We ran r2SCAN+rVV10 on neutral Cr_Co in Mg2CrCo3S8 [R-3m] (28-atom cell) (remark: not the ground state) and found that its calculated maximum gap around the Fermi energy is 0.993 eV and its calculated energy gap between occupied and unoccupied states is 0.993 eV.
We ran PET-MAD-S 1.6 (machine-learned potential) on RbNaPb2Sb2 [Cm] and found that its GH is 12.43 GPa, its aggregate Young's modulus Y (VRH) is 31.14 GPa, its ν (Hill average) is 0.252, its longitudinal wave velocity of the polycrystalline aggregate is 2.545 km s⁻¹, its transverse acoustic velocity vT in polycrystalline form is 1.464 km s⁻¹ and its ΘD (elastic) is 145.8 K.
When CaAg2In [P63/mmc] is calculated with DFT-r2SCAN, the a is 4.791 Å, the lattice constant c is 9.129 Å, the ρ is 6.782 g cm⁻³, the mean nearest-neighbour distance is 2.929 Å and the smallest interatomic separation is 2.879 Å.
When neutral V_Cr in FrCrN2 [Fd-3m] (32-atom cell) is calculated with DFT-r2SCAN, the average outward relaxation of the first-neighbor shell around the defect is 0.281 Å and the maximum host-atom displacement is 0.281 Å.
We ran r2SCAN+SOC on neutral Vac_C (next to 3 Nb and 3 Ta) in Ta4NbV3C4 [P3m1] (48-atom cell, from the pure elements) and found that its defect formation energy is 3.24 eV.
We ran r2SCAN+SOC on a neutral Si vacancy in YRh4Si2 [P42/mnm] (28-atom cell, from the pure elements) (remark: doubtful: it includes the strain energy of another functional's geometry) and found that its defect formation energy is 3.63 eV.
We ran PET-OMat-S (machine-learned potential) on SrNiSi2 [R3m] and found that its mean atomic volume is 19.5 Å³/atom.
We ran HISS on the (010) surface of Hf3Se4 [C2/m] (8.9 Å film) and found that its calculated VBM–CBM gap is 0.00 eV.